Computed values

1. SnLi6Si2F18 [P3]: optB88-vdW (remark: doubtful: it includes the strain energy of another functional's geometry) formation energy referenced to the P321 phases of Li2SnF6 and Li2SiF6 3.895 meV atom⁻¹